Simulation summary

Q: What does vdW-DF-C09 give for the (110) surface of chalcopyrite AgGaSe2 [I-42d] (6.3 Å film)?
A: The electron affinity is 4.28 eV.

Task: estimate the DFT (PBE) result for the (110) surface of Fe2CoPd [P4/mmm] (3.9 Å film).
Answer: density of states within about 0.2 eV of the Fermi level 0.889 states/eV per atom and largest spin moment on one atom 2.959 μB

Task: estimate the DFT (r2SCAN) result for Fe2O3 [R-3c, no. 167].
Answer: density of states within about 0.2 eV of the Fermi level 0.911 states/eV per atom, spin polarisation near the Fermi level -33.53 % and largest spin moment on one atom 3.047 μB
In experiments on Fe2O3 (hematite, R-3c), the ordered moment is 4.9 μB (for Fe, bulk).

Task: estimate the SevenNet-0+D3(BJ) (machine-learned potential) result for In substituting for Cd in CdCl2 [C2/m] (1 in 12).
Answer: substitution energy -0.16 eV